Computed values

crystal	system	method	remark	0 K thermochemical threshold energy [eV]
dissociative electron ionisation of isolated SnCl₃(OCH₂CF₃) to SnCl₂(OCH₂CF₃)⁺ + Cl + 2e⁻ (cation rearranged)	-	B2GP-PLYP-D3(BJ)//ωB97X-D3(BJ)	not checked against measurements	11.69
the gas-phase dissociative ionization e⁻ + NMe3 → CH2NMe2⁺ + H + 2 e⁻	parent molecule: trimethylamine	ωB97M-V//ωB97X-D3(BJ)	-	9.38